Simulation summary

[HSE06] SrRuCuZn [R3m]: lowest optical phonon at the zone centre (negative if imaginary) = 60.90 cm⁻¹
[PET-OMat-S (machine-learned potential)] In3Ga4NAs6 [R3m]: lowest optical phonon at the zone centre (negative if imaginary) = -30.46 cm⁻¹
[MACE-MPA-0 (machine-learned potential)] AgCu5 [#164]: lowest optical phonon at the zone centre (negative if imaginary) = 47.18 cm⁻¹
[PBEsol] Nb4AlGeC2 [P-6m2]: lowest optical phonon at the zone centre (negative if imaginary) = 91.67 cm⁻¹
[PBEsol] SrPdBr6 [R-3]: lowest optical phonon at the zone centre (negative if imaginary) = 47.74 cm⁻¹
[MACE-MPA-0 (machine-learned potential)] Ba2HfTaO6 [#123]: lowest optical phonon at the zone centre (negative if imaginary) = 75.74 cm⁻¹
[PBEsol] Na2Ge4O9 [Pca21]: lowest optical phonon at the zone centre (negative if imaginary) = 24.41 cm⁻¹, mean electronic relative permittivity = 3.355, long-wavelength refractive index (mean over directions) = 1.832; vs expt.: Na2Ge4O9 (P63/m): refractive index 1.731 (single crystal, in the basal plane)
[r2SCAN] HfVCoSi2 [#119] (remark: doubtful: it relaxed to a cell whose proportions differ from the given one's by over 8%): lowest optical phonon at the zone centre (negative if imaginary) = -68.36 cm⁻¹
[PET-OMAD-S (machine-learned potential)] YGa3Al2N6 [#21]: lowest optical phonon at the zone centre (negative if imaginary) = 139.1 cm⁻¹
[r2SCAN] CaCoNiSi2 [#119]: lowest optical phonon at the zone centre (negative if imaginary) = 202.0 cm⁻¹
[MACE-MPA-0 (machine-learned potential)] KSiN5O2 [#14]: lowest optical phonon at the zone centre (negative if imaginary) = 20.44 cm⁻¹
[PBEsol] Sr2PbO4 [#139]: lowest optical phonon at the zone centre (negative if imaginary) = -64.96 cm⁻¹, mean electronic relative permittivity = 4.679, long-wavelength refractive index (mean over directions) = 2.163
[PET-OMat-S (machine-learned potential)] V4Mn5 [#139]: lowest optical phonon at the zone centre (negative if imaginary) = 158.3 cm⁻¹
[SevenNet-l3i5 (machine-learned potential)] HfV4C5 [R-3m]: lowest optical phonon at the zone centre (negative if imaginary) = 39.18 cm⁻¹
[PBEsol+D3(BJ)-ATM] PuB12 [Fm-3m]: lowest optical phonon at the zone centre (negative if imaginary) = 243.3 cm⁻¹
[SevenNet-0 (machine-learned potential)] TlUF6 [#148]: lowest optical phonon at the zone centre (negative if imaginary) = 24.91 cm⁻¹